Calculated properties

At the HISS level, MgCd₄O₅(110) surface (I4/mmm, no. 139) (9.3 Å film) shows a calculated direct band gap of 2.471 eV.
At the hybrid DFT (HSE06) level, the (11-20) surface of Ca2NCl (P63/mmc) (3.6 Å film) shows a calculated direct band gap of 1.889 eV.
At the hybrid DFT (HSE06) level, Sr₄Sb₂O(100) surface (I4mm, no. 107) (9.9 Å film) shows a calculated direct band gap of 0.774 eV.
According to hybrid DFT (HSE06), the (11-20) surface of KCuSe (P63/mmc) (8.2 Å film) has a calculated direct band gap of 2.415 eV.